Simulation summary

GGA-PBEsol gives YAg2B2C [I4/mmm] an average DOS within approximately ±0.2 eV of the Fermi level of 0.250 states/eV per atom, a VRH shear modulus G of 53.71 GPa, a Hill Young's modulus EH of 143.8 GPa, a c11 of 209.9 GPa, a c12 of 141.1 GPa and a c13 of 93.13 GPa.
PET-MAD-S 1.6 (machine-learned potential) gives C15 CaAl2 [Fd-3m] (remark: without LO-TO splitting) a highest-frequency Γ mode without LO–TO splitting of 328 cm⁻¹.
r²SCAN predicts that ordered In0.5Ga0.5Sb [C222, orthorhombic] has an average volume per atom of 25.6 Å^3/atom.
GGA-PBE gives Ge1 Ni2 [P6_3/mmc, hexagonal] ((0001) plane strained biaxially by -1%) an average volume per atom of 11.8 Å^3/atom.
GGA-PBE predicts that Ni3 Pt1 Si4 [Cmc2_1, orthorhombic] (+1.6% [010] uniaxial strain) has an average volume per atom of 13.1 Å^3/atom.
WC predicts that BaAl2SnO6 [R32] (at 5 GPa) (remark: doubtful: the gap is so narrow that the bands may be inverted) has an electron band mass of 0.19 mₑ.
WC predicts that C3 Hf2 N1 Zr2 [R-3m, rhombohedral] ((10-10) plane strained biaxially by -0.8%) has an average DOS within approximately ±0.2 eV of the Fermi level of 0.167 states/eV per atom.
GGA-PBEsol gives ordered Hf0.5Ti0.5O2 [Pmn2_1, orthorhombic] ((010) plane strained biaxially by -2.4%) (remark: doubtful) an E(ε) − E(0) of 10.80 meV per atom.
WC predicts that Co1 Fe2 Pt1 [R3m, rhombohedral] has a magnetic moment of 1.86 Bohr magnetons per atom.
PBE+U gives Co1 Mg1 O4 Pt1 [Imma, orthorhombic] a ΔHf of -1.73 eV/atom.
MACE-MPA-0 (machine-learned potential) predicts that heazlewoodite (Ni3S2) ((0001) plane strained biaxially by -3%) has a lowest zone-centre optic mode frequency (negative when imaginary) of 164.8 cm⁻¹.
optB88-vdW gives SnPTe3 [C2/m] (remark: doubtful) an average DOS within approximately ±0.2 eV of the Fermi level of 0.185 states/eV per atom.
HSE06@PBE gives beta-SiC a theoretical band gap of 2.30 eV. Experiment gives it a band gap of 2.2 eV (3C, bulk).
MACE-MPA-0 (machine-learned potential) gives Pt1 Si1 W1 [Pnma, orthorhombic] (remark: doubtful: it relaxed to a cell whose proportions differ from the given one's by over 8%) a ΔHf of -0.29 eV/atom.
PET-OMat-S (machine-learned potential) predicts that Co1 Cu2 Ir2 Rh1 [Pmm2, orthorhombic] has a lowest zone-centre optic mode frequency (negative when imaginary) of 66.86 cm⁻¹.
GGA-PBE gives Al2 Pt1 [I4/mcm, tetragonal] a bulk elastic modulus of 133 GPa.